Calculated properties

(101) surface of α-cristobalite SiO₂ with a single-silanol density of 4.9 nm⁻², etch step (*O)2HfF2 + HF(g) + H2O(g) → (*O)HfF3 + *OH + H2O(g) (HF breaking the Hf-O back bond, with H2O as the proton's relay; once the site has reacted with 1 HF; Hf in place of the reacting Si atom; the site also has a dative bond to *OH), 1.63 nm² surface cell / r2SCAN+rVV10 / slab HOMO energy vs. vacuum before the reaction step -8.31 eV / LUMO level of the slab before the etch step (E_vac = 0) -1.82 eV / highest occupied eigenvalue of the reacted slab, referenced to the vacuum level, with no gas-phase products present -8.26 eV / E_LUMO of the reacted slab (E_vac = 0, any gas product removed) -1.99 eV